1. YPd2Sn2 in P4/nmm, #129, (1 0 0) surface plane, 6.6 Å film: DFT-HSE06 (remark: doubtful: it includes the strain energy of another functional's geometry) γ_surf 1.1 J m-2
2. Sc2IrPt in P4/mmm, (110) surface, 6.8 Å film: DFT-HSE06 (remark: doubtful: it includes the strain energy of another functional's geometry) γ_surf 1.6 J m-2
3. RbLiSe in P4/nmm, #129, (1 0 0) surface plane, 16.0 Å film: vdW-DF-C09 (remark: doubtful: it includes the strain energy of another functional's geometry) γ_surf 0.5 J m-2
4. Mn2Rh3Ge in Cmmm, #65, (0 1 0) surface plane, 12.8 Å film: DFT-r2SCAN γ_surf 1.7 J m-2
5. BaSrZnAl in R3m, (11-20) surface, 6.7 Å film: DFT-HSE06 (remark: doubtful: it includes the strain energy of another functional's geometry) γ_surf 0.6 J m-2
6. Pt2Pd3Cu in P4/mmm, #123, (1 1 0) surface plane, 3.9 Å film: vdW-DF3-opt2 (remark: doubtful: it includes the strain energy of another functional's geometry) γ_surf 2.1 J m-2
7. Tl2Cu2ZrS4 in C2/m, #12, (0 1 0) surface plane, 3.7 Å film: r²SCAN+SOC (remark: doubtful: it includes the strain energy of another functional's geometry) γ_surf 0.4 J m-2
8. Sc2Pd2Ge in C2/c, #15, (1 0 0) surface plane, 8.5 Å film: DFT-PBEsol γ_surf 1.6 J m-2
9. ordered ZnS0.75Te0.25 in R3m, #160, (11-20) surface plane, 5.9 Å film: r²SCAN+D3(BJ)-ATM γ_surf 0.5 J m-2
10. D024 ZrPt3, (0001) surface plane, 20.8 Å film: EAM (force field) γ_surf 1.8 J m-2
11. Ti2Ge in I4/mmm, #139, (0 0 1) surface plane, 7.1 Å film: LDA (VWN) (remark: doubtful: it includes the strain energy of another functional's geometry) γ_surf 1.8 J m-2
12. MgSc2In in Pmmm, #47, (1 1 0) surface plane, 7.7 Å film: r²SCAN+SOC γ_surf 1.1 J m-2